Computed values

compound; space group; case; theory; remark; E_surf [J/m^2]
trigonal GaAl2As2P; P3m1, #156; (11-20) facet, 7.9 Å film; LAK; doubtful: it includes the strain energy of another functional's geometry; 0.86
MgYGa; P-62m; (10-10) surface, 18.5 Å film; GGA-PBEsol; doubtful: it includes the strain energy of another functional's geometry; 1.45
monoclinic SrVN2; P2_1/c, #14; (010) facet, 7.3 Å film; SevenNet-l3i5 (machine-learned potential); -; 0.90
monoclinic TiGeSi; C2/c, #15; (001) facet, 6.5 Å film; r2SCAN+rVV10; doubtful: it includes the strain energy of another functional's geometry; 2.02